DFT results

| crystal | system | method | remark | result |
|---|---|---|---|---|
| parallel bilayer of GaSe-type AlSe on HfSe₂ in AbC BccB stacking | stacking notation starts at the bottom, capitals mark anions, common in-plane lattice imposed on the layers | LDA | not checked against measurements | energy relative to AbC AbbA stacking 20.95 meV per unit cell; interlayer spacing between the facing atomic planes 3.127 Å; electrostatic potential step (vacuum above minus below) 51.5 mV; interlayer shear mode of rigid layers 11.0 cm-1; interlayer breathing mode of rigid layers 29.2 cm-1 |
| parallel bilayer of GaSe-type InS on SnSe2 with its upper layer shifted 7/12 of the cell's long diagonal from AbC CaaC stacking | planes lettered upward from the bottom, anions in caps, common lattice by strain, AbC AbbA at slide fraction 1/3 | r²SCAN+rVV10 | not checked against measurements | energy relative to AbC AbbA stacking 9.28 meV per unit cell; interlayer spacing between the facing atomic planes 3.173 Å; electrostatic potential step (vacuum above minus below) 0.7 mV |